With PET-OMAD-S+D3(BJ) (machine-learned potential), we obtain for RbLuTe2 (space group R-3m) a heat of formation of -1.16 eV/atom.
With HSE06 hybrid DFT, we obtain for HfTi$_{3}$Rh$_{4}$As$_{4}$ (space group P-43m) a heat of formation of -1.17 eV/atom.
With DFT-LDA, we obtain for lithium tetraselenophosphate (space group Pmn2$_{1}$) (remark: doubtful: it includes the strain energy of another functional's geometry) a heat of formation of -0.75 eV/atom.
With PET-OMAD-S (machine-learned potential), we obtain for Ga$_{4}$P$_{3}$Bi (space group R3m) a heat of formation of -0.21 eV/atom.
With r2SCAN meta-GGA, we obtain for LaPtAuIn (space group R3m) a heat of formation of -0.87 eV/atom.
With vdW-DF3-opt2, we obtain for Ca$_{3}$SeTe$_{2}$ (space group Immm) a heat of formation of -1.83 eV/atom.
Calculations on Ta$_{2}$NbRuN$_{4}$ (space group Pmm2) with DFT (PBEsol) yield a heat of formation of -0.82 eV/atom.
Calculations on Na$_{2}$ZnSiS$_{2}$Se$_{2}$ (space group Fmm2) with r2SCAN-L (remark: doubtful: it includes the strain energy of another functional's geometry) yield a heat of formation of -0.92 eV/atom.
Calculations on LiZnBiF$_{6}$ (space group P3) with HSE06 hybrid DFT (remark: doubtful: it includes the strain energy of another functional's geometry) yield a heat of formation of -2.54 eV/atom.
Calculations on Cr$_{8}$Al$_{3}$B (space group P422) with DFT (PBEsol) yield a heat of formation of 0.20 eV/atom.
Calculations on K$_{2}$BaSrI$_{6}$ (space group R3) with r2SCAN meta-GGA yield a heat of formation of -2.02 eV/atom.
With RPA@r2SCAN, we obtain for NaCdP (space group F-43m) a heat of formation of -0.39 eV/atom.